Relaxed structures from a DFT study of the etch step (*N)SiF3 + HF(g) + H2O(g) → *NH + H2O(g) + SiF4(g) (HF breaking the last Si-N back bond, with H2O as the proton's relay; once the site has reacted with 2 HF) on amorphous Si3N4 with 4.3 NH2 and 4.3 NH per nm²

They can include metastable forms, forms that only their symmetry keeps from distorting, and reference structures, such as a clean host or a free molecule. Many lattices were held, and may come from another functional. Learned potentials proposed many of the starting structures, and made any amorphous part.

A slab (29 H, 45 N and 30 Si atoms), relaxed in r2SCAN+rVV10 with the first 39 atoms held:
104
Lattice="10.7284 0 0 0.5929 10.8538 0 0 0 25" pbc="T T F"
H 2.188 4.547 6
H 5.754 2.33 6.18
H 10.494 4.261 6.169
H 3.997 7.335 6.398
H 6.981 8.052 6.418
H 3.483 2.948 6.589
H 6.258 10.457 6.727
H 5.228 4.859 6.786
Si 1.007 4.577 6.898
H 1.956 8.568 7.009
H 10.335 1.802 7.179
N 3.734 6.919 7.282
Si 5.192 1.868 7.478
N 3.711 2.662 7.536
N 8.811 6.255 7.483
H 2.967 10.382 7.474
N 5.474 0.144 7.553
H 8.732 0.884 7.606
H 11.187 8.916 7.608
N 0.959 6.191 7.706
Si 7.428 7.49 7.714
N 8.138 0.096 7.828
Si 4.791 5.75 7.882
Si 2.231 7.385 7.867
N 10.335 8.554 8.019
N 1.193 3.546 8.275
Si 10.277 6.88 8.401
N 3.258 10.443 8.433
Si 10.619 2.415 8.501
N 6.178 6.616 8.522
Si 6.697 0.455 8.707
N 6.376 2.136 8.839
Si 2.889 3.427 8.774
Si 9.291 9.658 8.783
Si 8.696 4.95 8.914
N 7.897 8.588 8.904
N 9.094 3.269 8.985
N 3.942 4.813 9.137
N 2.371 7.853 9.543
Si 2.262 0.789 9.645
N 0.541 1.15 9.587
Si 3.489 9.26 9.634
Si 7.47 3.045 9.829
N 9.796 5.975 9.779
N 7.275 4.746 9.871
N 3.085 2.251 9.998
N 4.99 8.626 9.981
Si 6.656 8.91 10.053
Si 6.444 6.2 10.205
N 9.669 10.446 10.312
N 7.116 10.532 10.343
Si 3.933 5.089 10.826
Si 10.507 0.289 10.901
N 3.412 10.548 10.864
Si 1.978 7.063 11.101
N 7.111 7.557 11.064
N 5.036 6.277 11.242
N 2.308 5.348 11.299
Si 10.04 5.785 11.43
N 7.707 2.55 11.468
Si 8.437 10.333 11.513
Si 3.674 2.448 11.621
N 4.676 3.781 11.565
Si 4.704 7.926 11.583
N 11.114 7.101 11.729
N 0.98 9.786 11.747
N 10.501 4.144 11.773
N 3.053 7.977 12.132
N 4.767 1.26 12.228
N 10.232 1.412 12.171
Si 9.346 2.877 12.247
Si 4.49 10.647 12.246
Si 1.412 4.264 12.389
N 8.97 8.879 12.43
Si 6.45 1.8 12.541
H 5.116 4.013 12.452
N 8.763 6.045 12.535
Si 7.928 7.514 12.546
Si 10.66 8.601 12.466
N 5.442 9.226 12.468
N 2.313 2.819 12.61
N 7.405 0.42 12.884
Si 2.199 9.34 12.887
H 1.76 2.039 12.958
H 10.173 0.919 13.056
H 8.628 5.348 13.259
H 5.771 9.033 13.413
N 3.244 10.562 13.473
H 7.878 10.703 13.71
N 6.196 2.868 13.858
N 9.064 3.267 13.921
N 0.916 8.746 13.92
N 1.203 4.878 14.003
N 7.021 7.582 14.037
H 0.751 5.781 14.078
H 6.943 3.436 14.229
H 6.414 6.787 14.21
H 9.914 3.649 14.336
H 8.71 2.52 14.508
H 5.418 2.729 14.484
H 3.464 10.583 14.461
H 2.036 4.873 14.579
H 1.047 7.99 14.58
H 7.61 7.711 14.852

A slab (4 F, 31 H, 45 N, 1 O and 31 Si atoms), relaxed in r2SCAN+rVV10 with the first 39 atoms held:
112
Lattice="10.7284 0 0 0.5929 10.8538 0 0 0 25" pbc="T T F"
H 2.188 4.547 6
H 5.754 2.33 6.18
H 10.494 4.261 6.169
H 3.997 7.335 6.398
H 6.981 8.052 6.418
H 3.483 2.948 6.589
H 6.258 10.457 6.727
H 5.228 4.859 6.786
Si 1.007 4.577 6.898
H 1.956 8.568 7.009
H 10.335 1.802 7.179
N 3.734 6.919 7.282
Si 5.192 1.868 7.478
N 3.711 2.662 7.536
N 8.811 6.255 7.483
H 2.967 10.382 7.474
N 5.474 0.144 7.553
H 8.732 0.884 7.606
H 11.187 8.916 7.608
N 0.959 6.191 7.706
Si 7.428 7.49 7.714
N 8.138 0.096 7.828
Si 4.791 5.75 7.882
Si 2.231 7.385 7.867
N 10.335 8.554 8.019
N 1.193 3.546 8.275
Si 10.277 6.88 8.401
N 3.258 10.443 8.433
Si 10.619 2.415 8.501
N 6.178 6.616 8.522
Si 6.697 0.455 8.707
N 6.376 2.136 8.839
Si 2.889 3.427 8.774
Si 9.291 9.658 8.783
Si 8.696 4.95 8.914
N 7.897 8.588 8.904
N 9.094 3.269 8.985
N 3.942 4.813 9.137
N 2.371 7.853 9.543
Si 2.26 0.785 9.639
N 0.542 1.153 9.591
Si 3.49 9.261 9.632
Si 7.472 3.042 9.838
N 9.797 5.974 9.788
N 7.271 4.745 9.865
N 3.09 2.243 9.987
N 4.986 8.624 9.972
Si 6.653 8.914 10.05
Si 6.446 6.201 10.209
N 7.11 10.536 10.339
N 9.661 10.456 10.309
Si 3.924 5.096 10.821
Si 10.494 0.293 10.901
N 3.408 10.547 10.864
Si 1.956 7.085 11.086
N 7.088 7.569 11.071
N 2.284 5.37 11.244
N 5.03 6.273 11.232
N 7.694 2.555 11.479
Si 10 5.818 11.452
Si 8.427 10.347 11.517
Si 3.635 2.434 11.622
N 4.579 3.8 11.643
Si 4.718 7.922 11.578
N 11.108 7.11 11.754
N 0.978 9.796 11.757
N 10.482 4.186 11.863
N 3.051 7.965 12.136
N 4.74 1.264 12.228
N 10.223 1.426 12.167
Si 4.491 10.643 12.244
Si 9.319 2.887 12.317
Si 1.421 4.27 12.293
N 8.963 8.896 12.414
H 1.445 2.04 12.485
N 2.184 2.753 12.524
H 5.09 3.995 12.504
N 8.684 6.036 12.515
Si 10.643 8.615 12.479
N 5.417 9.225 12.472
Si 6.433 1.811 12.566
Si 7.901 7.537 12.566
N 7.379 0.422 12.889
Si 2.198 9.32 12.886
H 10.239 0.959 13.069
H 8.944 5.694 13.443
H 5.798 9.011 13.4
N 3.264 10.514 13.521
H 7.875 10.713 13.724
N 6.144 2.894 13.858
N 1.567 5.066 13.941
H 2.142 5.906 13.875
N 0.917 8.753 13.929
N 9.049 3.139 13.985
N 7.03 7.668 14.05
H 6.957 3.347 14.26
H 6.498 6.846 14.318
H 0.543 5.373 14.439
H 5.446 2.631 14.541
H 9.483 3.917 14.474
H 8.867 2.358 14.598
H 2.034 4.424 14.58
H 1.024 7.992 14.589
H 7.667 7.904 14.821
Si 2.433 0.439 14.976
F 10.167 5.672 14.951
F 1.067 1.234 15.053
F 3.583 1.489 15.26
H 9.64 7.179 15.646
H 9.922 8.69 15.566
O 9.268 8.055 15.88
F 3.007 10.307 16.204

A slab (4 F, 31 H, 45 N, 1 O and 31 Si atoms), relaxed in r2SCAN+rVV10 with the first 39 atoms held:
112
Lattice="10.7284 0 0 0.5929 10.8538 0 0 0 25" pbc="T T F"
H 2.188 4.547 6
H 5.754 2.33 6.18
H 10.494 4.261 6.169
H 3.997 7.335 6.398
H 6.981 8.052 6.418
H 3.483 2.948 6.589
H 6.258 10.457 6.727
H 5.228 4.859 6.786
Si 1.007 4.577 6.898
H 1.956 8.568 7.009
H 10.335 1.802 7.179
N 3.734 6.919 7.282
Si 5.192 1.868 7.478
N 3.711 2.662 7.536
N 8.811 6.255 7.483
H 2.967 10.382 7.474
N 5.474 0.144 7.553
H 8.732 0.884 7.606
H 11.187 8.916 7.608
N 0.959 6.191 7.706
Si 7.428 7.49 7.714
N 8.138 0.096 7.828
Si 4.791 5.75 7.882
Si 2.231 7.385 7.867
N 10.335 8.554 8.019
N 1.193 3.546 8.275
Si 10.277 6.88 8.401
N 3.258 10.443 8.433
Si 10.619 2.415 8.501
N 6.178 6.616 8.522
Si 6.697 0.455 8.707
N 6.376 2.136 8.839
Si 2.889 3.427 8.774
Si 9.291 9.658 8.783
Si 8.696 4.95 8.914
N 7.897 8.588 8.904
N 9.094 3.269 8.985
N 3.942 4.813 9.137
N 2.371 7.853 9.543
Si 2.261 0.787 9.638
N 0.542 1.151 9.586
Si 3.491 9.262 9.634
Si 7.473 3.042 9.835
N 9.796 5.976 9.788
N 7.272 4.745 9.866
N 3.086 2.247 9.99
N 4.988 8.626 9.982
Si 6.656 8.912 10.052
Si 6.447 6.2 10.209
N 7.109 10.535 10.341
N 9.659 10.454 10.308
Si 3.925 5.098 10.822
Si 10.5 0.281 10.894
N 3.415 10.552 10.861
Si 1.953 7.092 11.092
N 7.097 7.565 11.071
N 5.032 6.275 11.232
N 2.286 5.373 11.254
N 7.696 2.549 11.472
Si 9.998 5.816 11.451
Si 8.428 10.351 11.517
Si 3.638 2.439 11.623
N 4.588 3.801 11.638
Si 4.711 7.921 11.584
N 0.99 9.778 11.727
N 10.475 4.176 11.847
N 11.104 7.108 11.763
N 3.051 7.97 12.137
N 4.74 1.267 12.227
N 10.232 1.411 12.162
Si 4.492 10.645 12.241
Si 9.321 2.87 12.312
Si 1.411 4.27 12.281
N 8.963 8.903 12.425
H 1.462 2.046 12.52
N 2.193 2.768 12.537
H 5.09 4.003 12.503
N 8.691 6.031 12.527
Si 10.648 8.623 12.494
N 5.421 9.223 12.479
Si 6.434 1.817 12.562
Si 7.919 7.534 12.558
N 7.379 0.429 12.887
Si 2.192 9.324 12.891
H 10.245 0.941 13.063
H 5.733 9.013 13.429
H 8.972 5.714 13.463
N 3.267 10.518 13.518
H 7.867 10.721 13.721
N 6.143 2.895 13.86
N 1.477 5.069 13.942
H 1.913 5.993 13.924
N 0.911 8.792 13.925
N 9.048 3.086 13.981
N 7.057 7.634 14.065
H 6.968 3.31 14.279
H 0.481 5.23 14.397
H 6.659 6.757 14.383
H 5.434 2.631 14.53
H 9.4 3.9 14.485
H 8.927 2.282 14.578
H 2.013 4.497 14.593
H 0.971 8.164 14.727
H 7.631 7.998 14.818
Si 2.442 0.416 14.987
F 9.97 5.522 14.994
F 1.093 1.236 15.088
F 3.61 1.439 15.297
H 10.956 6.414 15.98
O 1.054 6.892 16.228
F 3.003 10.263 16.201
H 0.907 7.271 17.097

A slab (3 F, 28 H, 45 N and 31 Si atoms), relaxed in r2SCAN+rVV10 with the first 39 atoms held:
107
Lattice="10.7284 0 0 0.5929 10.8538 0 0 0 25" pbc="T T F"
H 2.188 4.547 6
H 5.754 2.33 6.18
H 10.494 4.261 6.169
H 3.997 7.335 6.398
H 6.981 8.052 6.418
H 3.483 2.948 6.589
H 6.258 10.457 6.727
H 5.228 4.859 6.786
Si 1.007 4.577 6.898
H 1.956 8.568 7.009
H 10.335 1.802 7.179
N 3.734 6.919 7.282
Si 5.192 1.868 7.478
N 3.711 2.662 7.536
N 8.811 6.255 7.483
H 2.967 10.382 7.474
N 5.474 0.144 7.553
H 8.732 0.884 7.606
H 11.187 8.916 7.608
N 0.959 6.191 7.706
Si 7.428 7.49 7.714
N 8.138 0.096 7.828
Si 4.791 5.75 7.882
Si 2.231 7.385 7.867
N 10.335 8.554 8.019
N 1.193 3.546 8.275
Si 10.277 6.88 8.401
N 3.258 10.443 8.433
Si 10.619 2.415 8.501
N 6.178 6.616 8.522
Si 6.697 0.455 8.707
N 6.376 2.136 8.839
Si 2.889 3.427 8.774
Si 9.291 9.658 8.783
Si 8.696 4.95 8.914
N 7.897 8.588 8.904
N 9.094 3.269 8.985
N 3.942 4.813 9.137
N 2.371 7.853 9.543
Si 2.262 0.788 9.637
N 0.54 1.149 9.589
Si 3.487 9.259 9.634
Si 7.471 3.045 9.83
N 9.794 5.98 9.782
N 7.272 4.746 9.866
N 3.092 2.243 9.986
N 4.988 8.629 9.983
Si 6.655 8.91 10.05
Si 6.443 6.199 10.206
N 9.662 10.443 10.316
N 7.111 10.533 10.343
Si 3.916 5.095 10.827
Si 10.5 0.286 10.899
N 3.41 10.551 10.863
Si 1.965 7.071 11.097
N 7.1 7.563 11.07
N 5.033 6.273 11.234
N 2.287 5.362 11.271
Si 10.03 5.792 11.437
N 7.698 2.556 11.472
Si 8.426 10.337 11.518
Si 3.636 2.442 11.623
N 4.606 3.793 11.621
Si 4.713 7.92 11.583
N 11.105 7.11 11.744
N 0.981 9.789 11.749
N 10.497 4.154 11.782
N 3.055 7.978 12.128
N 4.748 1.265 12.226
N 10.229 1.417 12.167
Si 4.494 10.647 12.236
Si 9.338 2.888 12.257
Si 1.415 4.276 12.381
N 8.959 8.887 12.439
H 1.486 2.036 12.539
N 2.215 2.757 12.548
H 5.073 4.009 12.499
N 8.732 6.037 12.519
Si 10.649 8.611 12.479
N 5.426 9.226 12.477
Si 6.436 1.811 12.55
Si 7.918 7.517 12.557
N 7.389 0.427 12.882
Si 2.202 9.321 12.881
H 10.178 0.937 13.061
H 8.664 5.379 13.288
H 5.714 9.023 13.433
N 3.272 10.513 13.52
H 7.882 10.727 13.722
N 6.172 2.879 13.861
N 9.07 3.266 13.93
N 0.914 8.776 13.924
N 1.305 4.904 13.99
N 7.028 7.581 14.048
H 1.089 5.888 14.085
H 6.939 3.415 14.243
H 9.92 3.653 14.341
H 6.554 6.73 14.331
H 8.733 2.517 14.524
H 5.448 2.655 14.528
H 2.069 4.659 14.607
H 1.015 8.085 14.656
H 7.553 7.937 14.837
Si 2.441 0.43 14.977
F 1.082 1.229 15.085
F 3.609 1.452 15.29
F 3.012 10.277 16.196

A slab (4 F, 31 H, 45 N, 1 O and 31 Si atoms), relaxed in r2SCAN+rVV10 with the first 39 atoms held:
112
Lattice="10.7284 0 0 0.5929 10.8538 0 0 0 25" pbc="T T F"
H 2.188 4.547 6
H 5.754 2.33 6.18
H 10.494 4.261 6.169
H 3.997 7.335 6.398
H 6.981 8.052 6.418
H 3.483 2.948 6.589
H 6.258 10.457 6.727
H 5.228 4.859 6.786
Si 1.007 4.577 6.898
H 1.956 8.568 7.009
H 10.335 1.802 7.179
N 3.734 6.919 7.282
Si 5.192 1.868 7.478
N 3.711 2.662 7.536
N 8.811 6.255 7.483
H 2.967 10.382 7.474
N 5.474 0.144 7.553
H 8.732 0.884 7.606
H 11.187 8.916 7.608
N 0.959 6.191 7.706
Si 7.428 7.49 7.714
N 8.138 0.096 7.828
Si 4.791 5.75 7.882
Si 2.231 7.385 7.867
N 10.335 8.554 8.019
N 1.193 3.546 8.275
Si 10.277 6.88 8.401
N 3.258 10.443 8.433
Si 10.619 2.415 8.501
N 6.178 6.616 8.522
Si 6.697 0.455 8.707
N 6.376 2.136 8.839
Si 2.889 3.427 8.774
Si 9.291 9.658 8.783
Si 8.696 4.95 8.914
N 7.897 8.588 8.904
N 9.094 3.269 8.985
N 3.942 4.813 9.137
N 2.371 7.853 9.543
Si 2.261 0.787 9.639
N 0.541 1.15 9.587
Si 3.491 9.262 9.633
Si 7.472 3.042 9.837
N 9.796 5.974 9.787
N 7.272 4.745 9.866
N 3.086 2.247 9.991
N 4.987 8.626 9.978
Si 6.655 8.912 10.052
Si 6.446 6.2 10.209
N 7.109 10.536 10.341
N 9.661 10.452 10.31
Si 3.923 5.097 10.821
Si 10.498 0.285 10.898
N 3.411 10.549 10.863
Si 1.953 7.088 11.087
N 7.093 7.565 11.072
N 2.284 5.372 11.244
N 5.031 6.274 11.232
N 7.695 2.551 11.475
Si 9.999 5.816 11.451
Si 8.426 10.353 11.517
Si 3.631 2.44 11.628
N 4.584 3.801 11.639
Si 4.713 7.921 11.581
N 11.102 7.113 11.749
N 0.986 9.785 11.741
N 10.481 4.181 11.855
N 3.05 7.964 12.138
N 4.737 1.267 12.231
N 10.227 1.416 12.163
Si 4.489 10.645 12.243
Si 9.324 2.878 12.314
Si 1.417 4.28 12.297
N 8.959 8.904 12.423
H 1.454 2.053 12.519
N 2.189 2.77 12.54
H 5.086 4.002 12.503
N 8.695 6.037 12.529
Si 10.642 8.62 12.48
N 5.419 9.225 12.475
Si 6.431 1.817 12.564
Si 7.915 7.535 12.558
N 7.378 0.429 12.888
Si 2.192 9.317 12.891
H 10.238 0.95 13.066
H 5.755 9.016 13.418
H 8.991 5.733 13.468
N 3.264 10.51 13.522
H 7.882 10.723 13.725
N 6.142 2.897 13.858
N 1.513 5.13 13.916
H 2.131 5.941 13.873
N 0.903 8.777 13.923
N 9.074 3.11 13.981
N 7.045 7.646 14.059
H 6.945 3.361 14.264
H 0.52 5.446 14.309
H 6.59 6.787 14.351
H 5.426 2.656 14.529
H 9.399 3.949 14.463
H 8.816 2.354 14.596
H 1.821 4.508 14.678
H 0.945 8.096 14.67
H 7.632 7.956 14.827
Si 2.456 0.391 15.002
F 10.029 5.582 14.958
F 1.076 1.165 15.126
F 3.6 1.439 15.297
H 10.92 4.46 16.114
H 0.632 2.984 16.17
F 3.052 10.223 16.202
O 0.935 3.877 16.364

A slab (3 F, 28 H, 45 N and 31 Si atoms), relaxed in r2SCAN+rVV10 with the first 39 atoms held:
107
Lattice="10.7284 0 0 0.5929 10.8538 0 0 0 25" pbc="T T F"
H 2.188 4.547 6
H 5.754 2.33 6.18
H 10.494 4.261 6.169
H 3.997 7.335 6.398
H 6.981 8.052 6.418
H 3.483 2.948 6.589
H 6.258 10.457 6.727
H 5.228 4.859 6.786
Si 1.007 4.577 6.898
H 1.956 8.568 7.009
H 10.335 1.802 7.179
N 3.734 6.919 7.282
Si 5.192 1.868 7.478
N 3.711 2.662 7.536
N 8.811 6.255 7.483
H 2.967 10.382 7.474
N 5.474 0.144 7.553
H 8.732 0.884 7.606
H 11.187 8.916 7.608
N 0.959 6.191 7.706
Si 7.428 7.49 7.714
N 8.138 0.096 7.828
Si 4.791 5.75 7.882
Si 2.231 7.385 7.867
N 10.335 8.554 8.019
N 1.193 3.546 8.275
Si 10.277 6.88 8.401
N 3.258 10.443 8.433
Si 10.619 2.415 8.501
N 6.178 6.616 8.522
Si 6.697 0.455 8.707
N 6.376 2.136 8.839
Si 2.889 3.427 8.774
Si 9.291 9.658 8.783
Si 8.696 4.95 8.914
N 7.897 8.588 8.904
N 9.094 3.269 8.985
N 3.942 4.813 9.137
N 2.371 7.853 9.543
Si 2.262 0.788 9.637
N 0.54 1.149 9.589
Si 3.487 9.259 9.634
Si 7.471 3.044 9.83
N 9.794 5.979 9.782
N 7.272 4.745 9.867
N 3.091 2.244 9.987
N 4.988 8.628 9.981
Si 6.654 8.911 10.049
Si 6.444 6.199 10.206
N 9.662 10.443 10.316
N 7.111 10.533 10.343
Si 3.917 5.095 10.827
Si 10.5 0.285 10.899
N 3.411 10.551 10.862
Si 1.965 7.071 11.097
N 7.099 7.563 11.069
N 5.033 6.273 11.234
N 2.287 5.363 11.27
Si 10.031 5.791 11.437
N 7.699 2.556 11.472
Si 8.426 10.337 11.518
Si 3.636 2.442 11.624
N 4.606 3.793 11.621
Si 4.712 7.921 11.581
N 11.106 7.11 11.744
N 0.982 9.788 11.748
N 10.498 4.154 11.783
N 3.056 7.979 12.128
N 4.749 1.266 12.226
N 10.23 1.416 12.167
Si 4.495 10.647 12.235
Si 9.34 2.888 12.257
Si 1.417 4.277 12.382
N 8.96 8.886 12.439
H 1.486 2.037 12.539
N 2.215 2.758 12.549
H 5.075 4.008 12.499
N 8.734 6.038 12.52
Si 10.65 8.611 12.479
N 5.426 9.226 12.474
Si 6.437 1.811 12.55
Si 7.918 7.517 12.556
N 7.389 0.426 12.883
Si 2.202 9.321 12.881
H 10.176 0.936 13.06
H 8.659 5.378 13.286
H 5.728 9.025 13.427
N 3.274 10.512 13.52
H 7.879 10.724 13.722
N 6.174 2.881 13.859
N 9.072 3.267 13.931
N 0.916 8.775 13.924
N 1.312 4.91 13.989
N 7.02 7.584 14.043
H 1.121 5.9 14.083
H 6.942 3.416 14.24
H 9.921 3.659 14.339
H 6.502 6.749 14.296
H 8.739 2.517 14.527
H 5.452 2.657 14.53
H 2.063 4.644 14.613
H 1.015 8.087 14.658
H 7.56 7.884 14.846
Si 2.45 0.427 14.979
F 1.099 1.24 15.088
F 3.627 1.437 15.295
F 3.009 10.272 16.195

A slab (4 F, 31 H, 45 N, 1 O and 31 Si atoms), relaxed in r2SCAN+rVV10 with the first 39 atoms held:
112
Lattice="10.7284 0 0 0.5929 10.8538 0 0 0 25" pbc="T T F"
H 2.188 4.547 6
H 5.754 2.33 6.18
H 10.494 4.261 6.169
H 3.997 7.335 6.398
H 6.981 8.052 6.418
H 3.483 2.948 6.589
H 6.258 10.457 6.727
H 5.228 4.859 6.786
Si 1.007 4.577 6.898
H 1.956 8.568 7.009
H 10.335 1.802 7.179
N 3.734 6.919 7.282
Si 5.192 1.868 7.478
N 3.711 2.662 7.536
N 8.811 6.255 7.483
H 2.967 10.382 7.474
N 5.474 0.144 7.553
H 8.732 0.884 7.606
H 11.187 8.916 7.608
N 0.959 6.191 7.706
Si 7.428 7.49 7.714
N 8.138 0.096 7.828
Si 4.791 5.75 7.882
Si 2.231 7.385 7.867
N 10.335 8.554 8.019
N 1.193 3.546 8.275
Si 10.277 6.88 8.401
N 3.258 10.443 8.433
Si 10.619 2.415 8.501
N 6.178 6.616 8.522
Si 6.697 0.455 8.707
N 6.376 2.136 8.839
Si 2.889 3.427 8.774
Si 9.291 9.658 8.783
Si 8.696 4.95 8.914
N 7.897 8.588 8.904
N 9.094 3.269 8.985
N 3.942 4.813 9.137
N 2.371 7.853 9.543
Si 2.261 0.787 9.637
N 0.539 1.154 9.593
Si 3.485 9.261 9.636
Si 7.468 3.047 9.833
N 9.804 5.967 9.788
N 7.272 4.748 9.866
N 3.095 2.244 9.985
N 4.983 8.628 9.98
Si 6.65 8.91 10.049
Si 6.441 6.202 10.205
N 9.655 10.447 10.317
N 7.105 10.533 10.339
Si 3.915 5.101 10.821
Si 10.493 0.288 10.901
N 3.406 10.553 10.862
Si 1.956 7.089 11.089
N 7.095 7.563 11.068
N 2.278 5.375 11.238
N 5.028 6.276 11.223
N 7.688 2.572 11.482
Si 10.03 5.806 11.453
Si 8.416 10.331 11.52
Si 3.632 2.436 11.622
Si 4.702 7.92 11.583
N 4.583 3.804 11.65
N 11.104 7.121 11.746
N 0.974 9.793 11.749
N 10.504 4.17 11.853
N 3.045 7.984 12.122
N 4.738 1.262 12.223
N 10.225 1.426 12.17
Si 4.487 10.642 12.238
Si 9.319 2.888 12.271
Si 1.448 4.278 12.329
N 8.949 8.882 12.441
H 1.442 2.035 12.453
N 2.186 2.739 12.525
N 8.742 6.054 12.538
Si 10.641 8.619 12.494
N 5.417 9.223 12.474
Si 6.422 1.814 12.563
H 4.929 4.091 12.562
Si 7.897 7.518 12.565
N 7.372 0.424 12.872
Si 2.188 9.321 12.89
H 10.154 0.938 13.059
H 8.625 5.359 13.269
H 5.749 9.031 13.42
N 3.265 10.513 13.522
H 7.909 10.752 13.734
N 6.18 2.797 13.935
N 8.993 3.264 13.928
N 1.708 5.033 13.917
N 0.904 8.78 13.928
H 1.307 5.96 14.047
N 6.957 7.563 14.025
H 6.713 3.631 14.123
H 3.118 5.267 14.108
H 6.267 6.825 14.146
F 4.126 5.488 14.304
H 5.291 2.785 14.413
H 8.413 2.634 14.469
H 9.829 3.484 14.457
H 1.447 4.456 14.713
H 1.067 8.107 14.669
H 7.509 7.629 14.872
Si 2.44 0.44 14.972
F 1.086 1.25 15.088
F 3.606 1.459 15.284
H 3.37 6.796 15.428
O 2.633 7.263 15.856
H 2.997 8.089 16.191
F 3.004 10.287 16.198

A slab (3 F, 28 H, 45 N and 31 Si atoms), relaxed in r2SCAN+rVV10 with the first 39 atoms held:
107
Lattice="10.7284 0 0 0.5929 10.8538 0 0 0 25" pbc="T T F"
H 2.188 4.547 6
H 5.754 2.33 6.18
H 10.494 4.261 6.169
H 3.997 7.335 6.398
H 6.981 8.052 6.418
H 3.483 2.948 6.589
H 6.258 10.457 6.727
H 5.228 4.859 6.786
Si 1.007 4.577 6.898
H 1.956 8.568 7.009
H 10.335 1.802 7.179
N 3.734 6.919 7.282
Si 5.192 1.868 7.478
N 3.711 2.662 7.536
N 8.811 6.255 7.483
H 2.967 10.382 7.474
N 5.474 0.144 7.553
H 8.732 0.884 7.606
H 11.187 8.916 7.608
N 0.959 6.191 7.706
Si 7.428 7.49 7.714
N 8.138 0.096 7.828
Si 4.791 5.75 7.882
Si 2.231 7.385 7.867
N 10.335 8.554 8.019
N 1.193 3.546 8.275
Si 10.277 6.88 8.401
N 3.258 10.443 8.433
Si 10.619 2.415 8.501
N 6.178 6.616 8.522
Si 6.697 0.455 8.707
N 6.376 2.136 8.839
Si 2.889 3.427 8.774
Si 9.291 9.658 8.783
Si 8.696 4.95 8.914
N 7.897 8.588 8.904
N 9.094 3.269 8.985
N 3.942 4.813 9.137
N 2.371 7.853 9.543
Si 2.262 0.788 9.637
N 0.54 1.149 9.588
Si 3.487 9.259 9.634
Si 7.471 3.044 9.83
N 9.795 5.979 9.782
N 7.272 4.746 9.867
N 3.091 2.244 9.987
N 4.988 8.629 9.981
Si 6.654 8.911 10.05
Si 6.443 6.199 10.206
N 9.663 10.443 10.315
N 7.111 10.533 10.342
Si 3.916 5.095 10.827
Si 10.501 0.285 10.898
N 3.411 10.551 10.863
Si 1.965 7.072 11.097
N 7.098 7.563 11.071
N 5.033 6.273 11.234
N 2.288 5.363 11.27
Si 10.031 5.792 11.437
N 7.699 2.556 11.473
Si 8.427 10.336 11.518
Si 3.638 2.442 11.623
N 4.607 3.794 11.62
Si 4.712 7.921 11.581
N 11.106 7.111 11.743
N 0.982 9.788 11.748
N 10.497 4.154 11.783
N 3.055 7.979 12.128
N 4.749 1.266 12.226
N 10.232 1.416 12.166
Si 4.494 10.647 12.236
Si 9.34 2.887 12.257
Si 1.416 4.276 12.381
N 8.96 8.885 12.438
H 1.489 2.037 12.541
N 2.217 2.758 12.549
H 5.078 4.008 12.496
N 8.735 6.038 12.522
Si 10.649 8.611 12.478
N 5.425 9.226 12.475
Si 6.438 1.809 12.551
Si 7.918 7.516 12.557
N 7.389 0.425 12.883
Si 2.202 9.321 12.881
H 10.181 0.937 13.061
H 8.659 5.377 13.287
H 5.726 9.024 13.427
N 3.272 10.513 13.52
H 7.884 10.724 13.722
N 6.176 2.879 13.861
N 9.073 3.264 13.931
N 0.914 8.776 13.924
N 1.307 4.905 13.989
N 7.02 7.584 14.044
H 1.071 5.884 14.088
H 6.944 3.414 14.242
H 9.923 3.655 14.34
H 6.514 6.746 14.306
H 8.741 2.513 14.526
H 5.455 2.654 14.532
H 2.076 4.671 14.605
H 1.015 8.086 14.657
H 7.55 7.907 14.844
Si 2.446 0.43 14.979
F 1.091 1.236 15.085
F 3.62 1.444 15.292
F 3.01 10.277 16.197
